Calculated properties

| Compound | System | Theory | Remark | Result |
|---|---|---|---|---|
| gas-phase silylation reaction MoI4 + SiHCl3 → Mo(SiCl3)I3 + HI | - | PBE0-D3(BJ)//ωB97X-D3(BJ) | not checked against measurements | ΔH_rxn at 298 K 81.8 kJ mol⁻¹ |
| gas-phase exchange Ru(CH2CHCH2)2(cod) + SiH2Cl2 = Ru(CH2CHCH2)(cod)Cl + SiH2ClCH2CHCH2 | cod: 1,5-cyclooctadiene | ωB97M-V//ωB97X-D3(BJ) | not checked against measurements | ΔH_rxn at 298 K 77.9 kJ mol⁻¹; molar Gibbs energy change on reaction at 100 °C and a pressure of 1 bar 56.7 kJ mol⁻¹; molar Gibbs energy change on reaction at 200 °C and a pressure of 1 bar 52.0 kJ mol⁻¹; molar Gibbs energy change on reaction at 300 °C and a pressure of 1 bar 47.5 kJ mol⁻¹; molar Gibbs energy change on reaction at 400 °C and a pressure of 1 bar 43.2 kJ mol⁻¹ |
| gas-phase formation of CuH and Al(CH3)2I from CuI and AlH(CH3)2 via ligand exchange | - | CCSD(T)//ωB97X-D3(BJ) | not checked against measurements | ΔH_rxn at 298 K -0.6 kJ mol⁻¹ |
| the gas-phase protolysis Pt(CH3)3Cp + CH3CH2OH → Pt(CH3CH2O)(CH3)2Cp + CH4 | - | ωB97M-V//ωB97X-D3(BJ) | this method missed its lab check on transition metals' reaction enthalpies | ΔH_rxn at 298 K 24.0 kJ mol⁻¹; molar Gibbs energy change on reaction at 100 °C and a pressure of 1 bar 39.9 kJ mol⁻¹; molar Gibbs energy change on reaction at 200 °C and a pressure of 1 bar 44.4 kJ mol⁻¹; molar Gibbs energy change on reaction at 300 °C and a pressure of 1 bar 49.0 kJ mol⁻¹; molar Gibbs energy change on reaction at 400 °C and a pressure of 1 bar 53.6 kJ mol⁻¹ |